{"compound": "Ca₈Bi₅S", "space_group": "I4̄", "system": "neutral bismuth vacancy (site 1 of 2), 28-atom cell", "method": "GGA-PBEsol", "remark": "doubtful: the average over energy may be far from the value at the Fermi level itself, and can even change the other way", "density of states N(E) averaged over approximately EF ± 0.4 eV [states/eV per atom]": 0.121}
{"compound": "NbV5Mo2", "space_group": "I4/mmm", "system": "neutral V vacancy (next to 8 V), 32-atom cell", "method": "r²SCAN+SOC", "density of states N(E) averaged over approximately EF ± 0.4 eV [states/eV per atom]": 1.238}
{"compound": "Ca₂Pd₂Ag", "space_group": "C2/m", "system": "cadmium incorporated on the silver sublattice, 1 in 6", "method": "GGA-PBEsol", "remark": "doubtful: it relaxed to a cell whose proportions differ from the given one's by over 8%", "density of states N(E) averaged over approximately EF ± 0.4 eV [states/eV per atom]": 0.367}
{"compound": "CaCu₂Al", "space_group": "R3̄m", "system": "neutral hydrogen at an interstitial site, 32-atom cell", "method": "r²SCAN+D3(BJ)-ATM", "density of states N(E) averaged over approximately EF ± 0.4 eV [states/eV per atom]": 0.395}
{"compound": "A15 Nb₃Si", "space_group": "Pm3̄n", "system": "antimony incorporated on the silicon sublattice, 1 in 8", "method": "DFT-LDA", "density of states N(E) averaged over approximately EF ± 0.4 eV [states/eV per atom]": 1.062}
{"compound": "CaPd4Bi2", "space_group": "P42/mnm", "system": "Hf substituting for Ca, 1 in 4", "method": "r2SCAN meta-GGA", "density of states N(E) averaged over approximately EF ± 0.4 eV [states/eV per atom]": 0.497}
{"compound": "Pt2NiPdGe2", "space_group": "P-4m2", "method": "DFT-LDA", "density of states N(E) averaged over approximately EF ± 0.4 eV [states/eV per atom]": 0.257}
{"compound": "1T-TaS₂", "method": "r2SCAN meta-GGA", "density of states N(E) averaged over approximately EF ± 0.4 eV [states/eV per atom]": 0.478}
{"compound": "Y₈GaSe₄S₃", "space_group": "R3̄m", "method": "MS0", "density of states N(E) averaged over approximately EF ± 0.4 eV [states/eV per atom]": 0.340}
{"compound": "Fe₃Co₄", "space_group": "R3̄m", "method": "HSE06 hybrid DFT", "density of states N(E) averaged over approximately EF ± 0.4 eV [states/eV per atom]": 0.247, "spin polarization near EF [%]": -25.72, "maximum spin magnetic moment on a single atom [Bohr magnetons]": 3.218}
{"compound": "PtPd₄Bi", "space_group": "C2/m", "system": "lead incorporated on the bismuth sublattice, 1 in 6", "method": "GGA-PBEsol", "density of states N(E) averaged over approximately EF ± 0.4 eV [states/eV per atom]": 0.804}
{"compound": "Co3NiSi2", "space_group": "Pmn21", "system": "Pd substituting for Co (site 2 of 3), 1 in 12", "method": "GGA-PBEsol", "density of states N(E) averaged over approximately EF ± 0.4 eV [states/eV per atom]": 0.792, "spin polarization near EF [%]": -20.48, "total spin moment ms of the cell [Bohr magnetons]": 5.178, "maximum spin magnetic moment on a single atom [Bohr magnetons]": 0.596}
{"compound": "Zr₆CoIn₂", "space_group": "P6̄2m", "system": "scandium incorporated on the zirconium sublattice (13-fold site), 1 in 18", "method": "r²SCAN+SOC", "density of states N(E) averaged over approximately EF ± 0.4 eV [states/eV per atom]": 1.044}
{"compound": "beta-NiAl", "system": "iridium incorporated on the aluminum sublattice, 1 in 16", "method": "r2SCAN meta-GGA", "density of states N(E) averaged over approximately EF ± 0.4 eV [states/eV per atom]": 0.430}
{"compound": "B2 RhAl", "system": "platinum incorporated on the rhodium sublattice, 1 in 16", "method": "BEEF-vdW", "density of states N(E) averaged over approximately EF ± 0.4 eV [states/eV per atom]": 0.416}
{"compound": "Ba₈Bi₅Te", "space_group": "I4̄", "method": "r²SCAN+SOC", "density of states N(E) averaged over approximately EF ± 0.4 eV [states/eV per atom]": 0.494}
{"compound": "SrCuMnSe3", "space_group": "P21/m", "method": "r2SCAN meta-GGA", "density of states N(E) averaged over approximately EF ± 0.4 eV [states/eV per atom]": 0.455, "spin polarization near EF [%]": 74.23, "maximum spin magnetic moment on a single atom [Bohr magnetons]": 4.157}
{"compound": "Sn₃Ge₇Si₂", "space_group": "P3m1", "method": "OFR2", "remark": "doubtful", "density of states N(E) averaged over approximately EF ± 0.4 eV [states/eV per atom]": 0.173}
{"compound": "TiRu₆Si₅", "space_group": "C2/m", "system": "neutral ruthenium vacancy (next to 6 Ru, 7 Si and 1 Ti), 36-atom cell", "method": "HSE06 hybrid DFT", "density of states N(E) averaged over approximately EF ± 0.4 eV [states/eV per atom]": 0.162}
{"compound": "YAuGe", "space_group": "Cmc2₁", "method": "r²SCAN+SOC", "remark": "doubtful: the average over energy may be far from the value at the Fermi level itself, and can even change the other way", "density of states N(E) averaged over approximately EF ± 0.4 eV [states/eV per atom]": 0.409}
{"compound": "PtTe2", "space_group": "P-3m1", "method": "r2SCAN meta-GGA", "density of states N(E) averaged over approximately EF ± 0.4 eV [states/eV per atom]": 0.350}
{"compound": "ZrWN₂", "space_group": "P6̄m2", "system": "oxygen incorporated on the nitrogen sublattice (next to 2 W and 3 Zr), 1 in 16", "method": "r2SCAN meta-GGA", "density of states N(E) averaged over approximately EF ± 0.4 eV [states/eV per atom]": 0.368}
{"compound": "Hf2TiTe6", "space_group": "P-3m1", "method": "BEEF-vdW", "density of states N(E) averaged over approximately EF ± 0.4 eV [states/eV per atom]": 0.373}
{"compound": "AuAl", "space_group": "P6̄m2", "system": "indium incorporated on the aluminum sublattice, 5.56% In", "method": "HSE12s", "density of states N(E) averaged over approximately EF ± 0.4 eV [states/eV per atom]": 0.265}
{"compound": "Nb₅Ir₇", "space_group": "Pmm2", "system": "copper incorporated on the iridium sublattice (site 5 of 5), 1 in 14", "method": "HSEsol", "density of states N(E) averaged over approximately EF ± 0.4 eV [states/eV per atom]": 0.647}
{"compound": "Fe₃Pt", "space_group": "Pm3̄n", "system": "neutral antisite iron on the platinum sublattice, 32-atom cell", "method": "r2SCAN meta-GGA", "density of states N(E) averaged over approximately EF ± 0.4 eV [states/eV per atom]": 0.491, "spin polarization near EF [%]": -45.68, "total spin moment ms of the cell [Bohr magnetons]": 75.69, "maximum spin magnetic moment on a single atom [Bohr magnetons]": 3.077}
{"compound": "FeCo₂Pt₅Ni₂", "space_group": "P4/mmm", "system": "copper incorporated on the cobalt sublattice, 25% Cu", "method": "rev-vdW-DF2", "density of states N(E) averaged over approximately EF ± 0.4 eV [states/eV per atom]": 1.274, "spin polarization near EF [%]": -43.16, "total spin moment ms of the cell [Bohr magnetons]": 17.55, "maximum spin magnetic moment on a single atom [Bohr magnetons]": 2.893}
{"compound": "Sr₂Cu₃O₅", "space_group": "Immm", "method": "r2SCAN meta-GGA", "density of states N(E) averaged over approximately EF ± 0.4 eV [states/eV per atom]": 0.414}
{"compound": "YScGa", "space_group": "P4/nmm", "method": "SCAN+rVV10", "density of states N(E) averaged over approximately EF ± 0.4 eV [states/eV per atom]": 1.111}
{"compound": "SrCaNb₂O₆", "space_group": "I4̄2m", "method": "HSE06 hybrid DFT", "density of states N(E) averaged over approximately EF ± 0.4 eV [states/eV per atom]": 0.234}
{"compound": "RuRh₄Al₅", "space_group": "P4/mmm", "method": "GGA-PBEsol", "density of states N(E) averaged over approximately EF ± 0.4 eV [states/eV per atom]": 0.273}
{"compound": "Rh2CuAl", "space_group": "P4/mmm", "system": "neutral Cu-on-Rh antisite, 32-atom cell", "method": "r²SCAN+SOC", "density of states N(E) averaged over approximately EF ± 0.4 eV [states/eV per atom]": 0.744}